[rev-vdW-DF2 on r²SCAN+rVV10 geometries] one C atom on unsupported monolayer graphene containing a six-atom ring vacancy with substitutional N at its 6 edge sites (remark: barely checked against measurements): energy relative to an adatom on the pristine sheet, at its deepest site = -3.09 eV